Task: estimate the HSE06 result for CuFeMn2O6 (R3).
Answer: largest spin moment on one atom 3.896 μB

Q: What does r2SCAN give for MoWV₂Te₈ (P6̄m2, No. 187)?
A: The largest spin moment on one atom is 1.160 μB.

Q: What does r2SCAN give for BaTa2V2O11 (R-3m)?
A: The largest spin moment on one atom is 0.000 μB.

Q: What does PBE give for filled skutterudite Fe₄LaP₁₂?
A: The largest spin moment on one atom is 0.000 μB.

Task: estimate the PBE result for Sn₄Mn₃La₃ (Fdd2, No. 43).
Answer: largest spin moment on one atom 3.490 μB

Task: estimate the WC+U result for MnSr₂TeO₆ (C2/m, No. 12).
Answer: largest spin moment on one atom 4.520 μB

Q: What does SCAN give for Al₂FeBi₃O₉ (P4/mmm, No. 123) (remark: doubtful)?
A: The largest spin moment on one atom is 3.961 μB.

Q: What does optB88-vdW give for VBrCl (Cm, No. 8) (uniaxially strained by +0.5% along [100])?
A: The largest spin moment on one atom is 2.731 μB.